{"formula": "rhombohedral Ge6AsNO8F6", "sg": "R3, No. 146", "xc": "SCAN", "remark": "doubtful: it includes the strain energy of another functional's geometry", "ΔE_mix vs. R3 Ge3NO4F3 and R3 Ge3AsO4F3 [meV per atom]": 7.141}
{"formula": "orthorhombic Sr2Bi2O7", "sg": "Imma, No. 74", "case": "Y-for-Sr substitution (site 1 of 2), 1 in 8", "xc": "HSE06 hybrid DFT", "substitution energy E_sub [eV]": -2.47}